DFT results

| Formula | Space group | Theory | Calculated band gap [eV] |
|---|---|---|---|
| Cr3Si4O12 | P21 | r²SCAN+U+rVV10 | 1.74 |